Simulation summary

2H-WSe2 in P6_3/mmc, #194, complex of a Se monovacancy and Re substituting for W, 2H polytype, at the measured lattice, charge +1, atom: Re with 5 Se at 2.47 to 2.51 Å and 2 W at 3.07 Å, part of the defect | r2SCAN ΔSCF (remark: such values missed their lab check, which had only other elements; the frozen core may make Re's shifts too large; less sure, as charge may have moved towards the hole) | Re 4f core-level shift with respect to Re_W in the +1 charge state -0.18 eV | final-state contribution to the Re 4f core-level shift relative to Re on the W site in charge state +1 -0.11 eV